Calculated properties

tetragonal Ca1 Li2 P2 in I4/mmm, no. 139 was studied in r2SCAN, where its mass per unit volume equals 2.24 g/cc, its energy relative to competing phases equals 19 meV atom⁻¹, its cohesive energy equals 3.36 eV atom⁻¹ and its DOS at E_F equals 0.03 per eV per atom.

AlSiS4 in C2/m was studied in r2SCAN, where its cell volume per atom equals 22 Å³ per atom.

Within r2SCAN, rhombohedral O9 Sc1 V3 in R32, no. 155 is found to have a formation energy per atom of -2.8 eV atom⁻¹.

Within r2SCAN, from the optical spectrum, MgAl2Ge3 in I41/amd is found to have a free-carrier plasma frequency ω_p of 8.58 eV.